formula, space group, system, theory, remark, result, experiment
InCu₇O₄, No. 12, "neutral V_Cu defect (site 2 of 4), 24 atoms per supercell, pure elements as reference", PET-MAD-S 1.6+D3(BJ) (machine-learned potential), -, formation energy 0.35 eV, -
NiTeSe, No. 156, "Cl_Te defect, sublattice concentration 1/9", PBEsol, -, substitution energy -0.11 eV, -
Sn₃SSe₅, No. 146, -, RPBE+D3, -, mean electron effective mass 0.28 m_e, -
HfNi₂Si₂, No. 139, -, PBEsol, -, density of states within about 0.2 eV of the Fermi level 0.514 states/eV per atom, -
SnPtS₂Se₂, No. 6, -, SevenNet-l3i5+D3(BJ) (machine-learned potential), -, shear modulus (Hill average) 21.76 GPa; Young's modulus (Hill average) 56.10 GPa; Poisson's ratio (Hill average) 0.289, -
Ta₂VB₆, No. 166, -, PET-MAD-S 1.6 (machine-learned potential), -, shear modulus (Hill average) 219.9 GPa; Young's modulus (Hill average) 504.5 GPa; highest zone-centre vibration of the computed cell 877.6 cm⁻¹; energy of mixing from VB2 and TaB2 in the P6/mmm structure 8.054 meV/atom; Poisson's ratio (Hill average) 0.147; longitudinal speed of sound in a polycrystal 7.243 km/s, -
pyrite-type MgO₂, -, "neutral V_Mg defect, magnesium-rich, 24 atoms/cell", PBEsol, doubtful: it includes the strain energy of another functional's geometry, formation energy 8.06 eV, -
stishovite (SiO₂), -, "(100) face, t_film = 14.8 Å", non-SCC DFTB (tight binding), -, surface energy 0.88 J/m2, "SiO2 (amorphous): mean surface energy 0.259 J/m² (296 K, surface enthalpy, dried precipitated silica gel, heat of solution calorimetry)"
Hf3Zr2S5Te5, P3m1, "Sc substituting for Zr (site 1 of 2), 16.7% Sc", optB88-vdW, -, density of states within about 0.4 eV of the Fermi level 0.222 states/eV per atom, -
Li₂VAlO₄(100), No. 59, t_film = 4.0 Å, PBEsol, -, electron affinity 2.18 eV, -
Mn₃Ir₂Al₃, No. 187, "Zn_Al defect (9-fold site), 16.7% Zn doping", PBE, -, density of states within about 0.4 eV of the Fermi level 0.525 states/eV per atom; net spin moment of the cell 20.52 μB; largest spin moment on one atom 3.532 μB, -
HgLiTe, No. 62, -, PBEsol, -, lattice constant a 7.859 Å; lattice constant b 4.474 Å; lattice constant c 7.970 Å; density 7.944 g/cm³; mean distance to the nearest neighbour 2.849 Å; shortest distance between two atoms 2.741 Å, -
HfSnO₄, No. 65, "neutral V_O defect (next to 1 Hf and 2 Sn), 24 atoms per supercell, pure elements as reference", PBE, -, formation energy 3.86 eV, -
diamond-cubic Ge, Fd-3m, -, Tersoff (force field), -, bulk modulus 76 GPa, bulk modulus 76.8 GPa
NaCl, No. 139, -, PBE+D3(BJ), -, calculated band gap 4.99 eV, NaCl (Fm-3m): band gap 8.9 eV
GeSiO₄(010), No. 65, t_film = 12.3 Å, HSE06@PBE, -, calculated band gap 4.21 eV, -
RuSeTe, Pmn21, "(100) surface, 3.9 Å film", r²SCAN, -, work function 4.97 eV, -
WSeTe, No. 186, "2D form, 1-layer slab", rev-vdW-DF2, doubtful, mean electron effective mass 0.39 m_e, -
Si₂CGe, No. 156, -, PBEsol, -, volume 15.1 Å³/atom, -
Ge₄SSeTe₂, No. 8, -, HSE06@PBE, -, calculated smallest direct gap 0.685 eV, -
B₃N₂P, No. 156, -, r²SCAN, -, density of states within about 0.4 eV of the Fermi level 0.022 states/eV per atom, -
Zr₃Ti₂Si₃, No. 193, "neutral V_Ti defect, 32-atom supercell", PBE, -, mean outward shift of the defect site's first shell of neighbours 0.000 Å; largest shift of a host atom 0.125 Å, -
Fe₂CoNi(110), No. 123, t_film = 8.1 Å, PBEsol, -, net magnetic moment 1.99 μB/atom, -
C15 TaV₂, No. 227, -, PBE, -, density of states within about 0.4 eV of the Fermi level 1.047 states/eV per atom, -